Computed values

## MgSeSrTe [R3m], Vac_{Mg}[0] defect, 28 atoms/cell
DFT (PBE) results
computed maximum gap around the Fermi energy: 1.797 eV
computed E_gap (HOMO-LUMO): 0.000 eV

## ordered Ge0.5Si0.5O2 [Cmmm], (0 1 0) face, 12.4 Å thick film
DFT (PBEsol) results
ionization potential (IP): 7.84 eV

## ClRb [R-3m], Se_{Cl} defect, +1% (111) epitaxial strain, dopant fraction 1/16
DFT (PBE) results
energy of substitution: 3.30 eV

## Cu2Ge2Sr [I4/mmm], (1 0 0) face, 4.2 Å thick film
optB88-vdW results
remark: doubtful: it includes the strain energy of another functional's geometry
E_surf: 1.01 J/m2

## Al2GaInO8Si [Cm]
DFT (PBE) results
hole conductivity effective mass (directional harmonic mean): 2.945 m_e
enthalpy of mixing ΔH_mix from the C2/m end members Ga2Al2SiO8 and In2Al2SiO8: 15.54 meV atom⁻¹

## Al2AsGa3P4 [Cm], Vac_{P}[0] defect (site 3 of 4), 30 atoms/cell
DFT (PBE) results
total spin moment ms of the cell: 1 Bohr magnetons
highest spin magnetic moment among all atomic sites: 0.112 Bohr magnetons

## GaIn2Sb3 [P3m1], Vac_{Sb}[0] defect (next to 1 Ga and 3 In), 24-atom supercell, referenced to the pure elements
r2SCAN meta-GGA results
E_form: 2.42 eV

## FeMnNiPd [Pmm2], (1 1 0) face, 8.5 Å thick film
DFT (PBEsol) results
work function: 4.70 eV